| formula | space group | functional | result |
|---|---|---|---|
| Rb4AgAuBi2 | C2/m | r2SCAN + SOC | magnitude of the valence-band spin splitting 0.00 meV; valence-band spin-splitting strength αv 0.00 eV Å; spin-orbit-induced spin splitting in the conduction band 0.00 meV; conduction-band spin-splitting coefficient α 0.00 eV Å |
| sørensenite (Na4Be2SnSi6O18·2H2O) | - | r2SCAN + SOC | magnitude of the valence-band spin splitting 0.00 meV; valence-band spin-splitting strength αv 0.00 eV Å; spin-orbit-induced spin splitting in the conduction band 0.00 meV; conduction-band spin-splitting coefficient α 0.00 eV Å |
| TeO2 | C2 | r2SCAN + SOC | magnitude of the valence-band spin splitting 0.00 meV; valence-band spin-splitting strength αv 0.11 eV Å; spin-orbit-induced spin splitting in the conduction band 140 meV |
| orthorhombic BaOSrTe | Cmcm, No. 63 | r2SCAN + SOC | magnitude of the valence-band spin splitting 0.00 meV; valence-band spin-splitting strength αv 0.00 eV Å; spin-orbit-induced spin splitting in the conduction band 0.00 meV; conduction-band spin-splitting coefficient α 0.00 eV Å |
| tetragonal Cl2F2SnTl2 | I4/mmm, No. 139 | r2SCAN + SOC | magnitude of the valence-band spin splitting 0.00 meV; valence-band spin-splitting strength αv 0.00 eV Å; spin-orbit-induced spin splitting in the conduction band 0.00 meV; conduction-band spin-splitting coefficient α 0.00 eV Å |
| monoclinic HgCrO4 (mercuric chromate) | P2_1/c, No. 14 | r2SCAN + SOC | magnitude of the valence-band spin splitting 0.00 meV; valence-band spin-splitting strength αv 0.00 eV Å; spin-orbit-induced spin splitting in the conduction band 0.00 meV; conduction-band spin-splitting coefficient α 0.00 eV Å |
| monoclinic Na2O6Rh2Sn | C2/m, No. 12 | r2SCAN + SOC | magnitude of the valence-band spin splitting 0.00 meV; valence-band spin-splitting strength αv 0.00 eV Å; spin-orbit-induced spin splitting in the conduction band 0.00 meV; conduction-band spin-splitting coefficient α 0.00 eV Å |
| Na2W4O13 | C2/m | r2SCAN + SOC | magnitude of the valence-band spin splitting 0.00 meV; valence-band spin-splitting strength αv 0.00 eV Å; spin-orbit-induced spin splitting in the conduction band 0.00 meV; conduction-band spin-splitting coefficient α 0.00 eV Å |
| CsAs4O6I | P6/mmm | r2SCAN + SOC | magnitude of the valence-band spin splitting 0.00 meV; valence-band spin-splitting strength αv 0.00 eV Å; spin-orbit-induced spin splitting in the conduction band 0.00 meV; conduction-band spin-splitting coefficient α 0.00 eV Å |
| trigonal O3SbTl | P-31c, No. 163 | r2SCAN + SOC | magnitude of the valence-band spin splitting 0.00 meV; valence-band spin-splitting strength αv 0.00 eV Å; spin-orbit-induced spin splitting in the conduction band 0.00 meV; conduction-band spin-splitting coefficient α 0.00 eV Å |
| rhombohedral B2H8NaTl | R-3m, No. 166 | r2SCAN + SOC | magnitude of the valence-band spin splitting 0.00 meV; valence-band spin-splitting strength αv 0.00 eV Å; spin-orbit-induced spin splitting in the conduction band 0.00 meV; conduction-band spin-splitting coefficient α 0.00 eV Å |
| C17H11Cl2N3O | P-1 | r2SCAN + SOC | magnitude of the valence-band spin splitting 0.00 meV; valence-band spin-splitting strength αv 0.00 eV Å; spin-orbit-induced spin splitting in the conduction band 0.00 meV; conduction-band spin-splitting coefficient α 0.00 eV Å |